First-principles data

compound  symmetry  functional  remark  conduction-band effective mass [mₑ]
BaCa4O5  C2/m, #12  PBEsol  doubtful  0.55